At the GFN1-xTB (tight binding) level, Ti3CN2 (C2/m) (-3% biaxial strain in the (001) plane) shows an energy difference ΔE with respect to the unstrained lattice of 23.93 meV/atom and a half-trace of the in-plane stress tensor (compression negative) of -14.54 GPa.
According to RPBE, Ti3Co3Ge2Si (P-6) (remark: doubtful: it includes the strain energy of another functional's geometry) has an E_form of -0.59 eV per atom.
According to PBEsol, Pb3CdSe2Te2 (R3m, no. 160) (+0.75% [11-20]/[1-100] shear strain) (remark: doubtful) has an average electron effective mass of 0.18 m0.
According to PBEsol, Ba2TiPbO6 (barium titanium lead oxide) (Amm2, no. 38) (remark: doubtful) has a harmonic mean of the directional hole effective masses of 0.909 m0.